At the r2SCAN level, Co2PtAl3 in P4/mmm shows a formation energy of -0.69 eV per atom. According to r2SCAN, KAg(NO3)4 in P2_1/c has a formation energy of -0.46 eV per atom. At the r2SCAN level, WPd3Pt4 in I4/mmm shows a formation energy of -0.17 eV per atom. At the r2SCAN level, Y2Hf3Zn2 in R3m shows a formation energy of -0.13 eV per atom.